Formula, Symmetry, Case, Theory, E_ads(O) from an ML potential on its own relaxed geometry without DFT relaxation [eV]
Nb2N3, Pnma, "(013) surface, slab: large", "learned potential, on a structure that it relaxed and DFT didn't", 0.475
W3CoB3, #63, (130)-oriented surface, "learned potential, on a structure that it relaxed and DFT didn't", -1.626
Zr5Co4Ni, #123, "(110)-oriented surface, slab: large", "learned potential, on a structure that it relaxed and DFT didn't", -2.64